Calculated properties

1. hydroxylated m-HfO2(001) slab with 7.6 bridge-bonded OH per nm² of surface, N atom (in C8H25N4Sn; bonded to 2 C and Sn) of reacted Sn(NMe2)4 (turned into C8H25N4Sn (with H from the slab, on Hf and O)), at a coverage of 0.95/nm²: PBEsol ΔSCF on r2SCAN+rVV10 geometries (remark: its lab check passed, but had no case like this; other products may be lower) core-level N 1s binding energy (from the vacuum level of the adsorbate-free surface, calibrated to one measured line) 403.13 eV